harmonic transition-state theory on RPBE//rev-vdW-DF2 run on formation of AlH3* and N(CH3)3* from AlH3(N(CH3)3)* on the (111)-oriented Rh surface (remark: it probably has a faster way to split) finished: log10 of the rate constant of the forward reaction in s⁻¹ at 200 °C = -2.1, log10 of the rate constant of the forward reaction in s⁻¹ at 300 °C = 0.6, log10 of the rate constant of the forward reaction in s⁻¹ at 400 °C = 2.5, base-10 logarithm of the per-site reverse rate constant in s⁻¹ at 300 °C and unit coverages = 6.6, common logarithm of the reaction probability per molecule striking the surface from the gas at 300 °C = 0.0
DFT-HSE06 run on GeSi3 (space group P-4m2), Ta_{i} center, ordered alloy (remark: a lower state may be missing; this method missed its lab check) finished: minimum stable charge q_min = 0.00 e
DFT-HSE06 run on hafnium silicate (space group I41/amd), H_{i}–F_{O}, lowest-energy configuration for each charge state (remark: not checked against measurements) finished: hydrostatic strain-induced shift in formation energy for charge state q = 0 at ΔV/V = -1.5% = 46 meV, hydrostatic strain-induced shift in formation energy for charge state q = 0 at ΔV/V = +1.5% = -61 meV, formation energy at -2% (001) biaxial strain relative to the unstrained crystal, q = 0 = -9 meV, formation energy at +2% (001) biaxial strain relative to the unstrained crystal, q = 0 = -25 meV, strain-induced shift in formation energy for the lowest-energy defect orientation, uniaxial stress along [100], -1% strain, q = 0 = -9 meV, strain-induced shift in formation energy for the lowest-energy defect orientation, uniaxial stress along [100], +1% strain, q = 0 = -14 meV
r2SCAN+rVV10//rev-vdW-DF2 run on the reaction SiH3N(C(CH3)(NCH3))(CH3)* → SiH2N(C(CH3)(NCH3))(CH3)* + H* on Si-terminated NiSi2(111) (remark: the same calculation in rev-vdW-DF2 missed its lab check; it probably has a faster way to split) finished: transition-state energy relative to the adsorbed reactant = 0.13 eV, apparent activation barrier, referenced to the gas-phase reactant = -1.08 eV
PBEsol + Boltzmann transport with a constant mean free path run on Heusler Cu2TiIn, r2SCAN-relaxed structure (remark: not checked against measurements) finished: transverse orbital magnetoresistance ratio averaged over three axes for field times mean free path of 100 T nm = 0.18 %, transverse orbital magnetoresistance ratio averaged over three axes for field times mean free path of 1000 T nm = 10 %, orbital Δρ/ρ (B ∥ I, three-axis average, Bℓ = 100 T nm) = 0.26 %, orbital Δρ/ρ (B ∥ I, three-axis average, Bℓ = 1000 T nm) = 13 %
r2SCAN with spin–orbit coupling + Boltzmann transport with a constant mean free path run on Y3Tl5 (space group Cmcm), r2SCAN cell and atomic positions, with c > a > b (remark: not checked against measurements) finished: transverse orbital magnetoresistance ratio averaged over three axes for field times mean free path of 100 T nm = 3.7 %, transverse orbital magnetoresistance ratio averaged over three axes for field times mean free path of 1000 T nm = 87 %, orbital Δρ/ρ (B ∥ I, three-axis average, Bℓ = 100 T nm) = 1.2 %, orbital Δρ/ρ (B ∥ I, three-axis average, Bℓ = 1000 T nm) = 18 %
transition-state theory on RPBE//r2SCAN+rVV10 run on dimer-reconstructed Si(100)-(2×1) surface with each dimer atom capped by one H, etch step (*Si)2SiF2 + H2O(g) → (*Si)SiF2(OH) + *SiH (H2O breaking the Si-Si back bond; once the site has reacted with 1 HF), periodic surface cell, 1.18 nm² in area (remark: r2SCAN+rVV10 missed its lab check on barriers) finished: log10 of the reaction rate per free site (s⁻¹) from the gas at 1 Torr and 25 °C = -22.9, log10 of the reaction rate per free site (s⁻¹) from the gas at 1 Torr and 250 °C = -12.3, log10 of the reaction rate per free site (s⁻¹) from the gas at 1 Torr and 600 °C = -6.6
rev-vdW-DF2 run on Au_6 cluster on uncovered β-Si3N4(0001), lowest-energy structure found, unreacted with the surface (remark: the same calculation in r2SCAN+rVV10 missed its lab check; the surface is metastable, as it has a lower form) finished: E_b = [n E_adatom/slab − E_cluster/slab − (n − 1) E_slab]/n = 0.61 eV, binding energy of one atom to the rest of the adsorbed cluster, relative to an isolated adatom (positive if bound) = 0.68 eV, energy per atom relative to the bulk metal = 0.28 eV, E_bind per atom, free-atom reference (positive = stable) = 3.09 eV, dissociation energy into adsorbed 4-atom and 2-atom clusters = 0.34 eV, dissociation energy into adsorbed 3-atom and 3-atom clusters = 0.12 eV